compound, symmetry, case, functional, remark, E_surf [J/m²], measured
AuInTe2, R3m, "(11-20) surface, 9.1 Å film", PBEsol, -, 0.20, -
monoclinic ScInN₂, #12, "(100) surface, 13.6-Å-thick slab", LDA, -, 1.16, -
C40 NbSi₂, -, "(0001) surface, 6.6-Å-thick slab", PBEsol, -, 2.51, -
orthorhombic Sr₃P₄, #43, "(010) surface, 12.9-Å-thick slab", PBE, doubtful: it includes the strain energy of another functional's geometry, 0.53, -
Ti2PtAu, P4/mmm, "(110) surface, 4.0 Å film", EAM (force field), -, 1.50, -
monoclinic TiWGe₂Si₂, #5, "(100) surface, 8.3-Å-thick slab", MACE-MPA-0 (machine-learned potential), -, 1.50, -
MgZn3O4, Cm, "(010) surface, 8.1 Å film", PBEsol, -, 1.15, -
orthorhombic Mo₂Re, #69, "(001) surface, 6.6-Å-thick slab", PBEsol, -, 3.27, -
AlB2P3, P3m1, "(11-20) surface, 8.5 Å film", PBE+D3, doubtful: it includes the strain energy of another functional's geometry, 1.09, -
rock-salt ScSe, #225, "(001) surface, 13.5-Å-thick slab", PBEsol, -, 0.46, -
Pb3Se2Te, P21/m, "(010) surface, 6.6 Å film", PBE, doubtful: it includes the strain energy of another functional's geometry, 0.47, -
L12 FeNi3, Pm-3m, "(111) surface, 4.0 Å film", PBEsol, -, 2.34, -
monoclinic Ni₂GeSi, #11, "(010) surface, 6.8-Å-thick slab", LDA, doubtful: it includes the strain energy of another functional's geometry, 1.93, -
delafossite AgAlO₂, #166, "(112̄0) surface, 5.8-Å-thick slab", PBEsol, doubtful: it includes the strain energy of another functional's geometry, 1.33, -
γ-CuI, #216, "(110) surface, 14.7-Å-thick slab", PBEsol, -, 0.16, -
InGaSb2, P3m1, "(11-20) surface, 4.5 Å film", PET-OMAD-S (machine-learned potential), -, 0.38, -
tetragonal BaLiTeF, #129, "(100) surface, 8.9-Å-thick slab", PBEsol, -, 0.59, -
rhombohedral Pb₅S₄Se, #166, "(112̄0) surface, 4.2-Å-thick slab", PBEsol, -, 0.28, -
InBP2, R3m, "(11-20) surface, 3.6 Å film", MACE-MPA-0 (machine-learned potential), -, 0.17, -
LaBa2TaO6, C2/m, "(010) surface, 12.1 Å film", PW91, doubtful: it includes the strain energy of another functional's geometry, 1.08, -
InAlPAs, R3m, "(11-20) surface, 4.1 Å film", PET-MAD-S 1.6 (machine-learned potential), -, 0.59, -
orthorhombic PbGeSSe, #31, "(110) surface, 7.6-Å-thick slab", MS2, doubtful: it includes the strain energy of another functional's geometry, 0.31, -
orthorhombic TiNbO₄, #65, "(100) surface, 9.9-Å-thick slab", r2SCAN, -, 1.01, -
NbMo, P2/m, "(100) surface, 6.5 Å film", MACE-MPA-0 (machine-learned potential), -, 2.86, -
rutile WO₂, #136, "(001) surface, 4.0-Å-thick slab", PBEsol, -, 1.99, -
trigonal NiTeSe, #156, "(112̄0) surface, 5.6-Å-thick slab", PET-OMat-S (machine-learned potential), -, 0.55, -
isoferroplatinum (Pt₃Fe), -, "(111) surface, 8.9-Å-thick slab", PET-OMat-S (machine-learned potential), not the ground state, 1.59, -
hcp Co, #194, "(101̄0) surface, 10.6-Å-thick slab", EAM (force field), -, 2.40, "Co (β (HCP), P63/mmc): mean surface energy 2.1 J/m²"
half-Heusler ScPdSb, -, "(110) surface, 4.4-Å-thick slab", PBEsol, -, 1.31, -
hexagonal MgTe, #181, "(101̄0) surface, 14.2-Å-thick slab", PBE, -, 0.32, -
tetragonal YSc₂InN₄, #119, "(100) surface, 11.6-Å-thick slab", PBEsol, -, 1.06, -
trigonal GeSiCSn, #156, "(112̄0) surface, 5.6-Å-thick slab", PBEsol, -, 1.07, -